First-principles data

Compound & Case & Theory & Remark & Result \\
\hline
cubic boron arsenide & cobalt interstitial defect (Co_i) & r²SCAN & - & net atomic charge of Co from Bader analysis, defect charge state +1 0.45 e; net atomic charge of Co from Bader analysis, defect charge state 0 0.24 e; net atomic charge of Co from Bader analysis, defect charge state -1 0.06 e \\
CoCl2(10-14) with a single CoCl2 unit added & added Co atom (originally bonded to 4 Cl) carrying 2 Me2amd (the surface has 2 Cl fewer; Me2amd = N,N'-dimethylacetamidinate), 1.49 nm^2 surface supercell & r2SCAN+rVV10 & another spin state is close in energy & Bader charge on Co 1.09 e; Σq_Bader over the ligands -0.76 e; outward atomic displacement of Co 0.55 Å; d_min(Co–surface) 2.41 Å; number of remaining Co–surface bonds 1 \\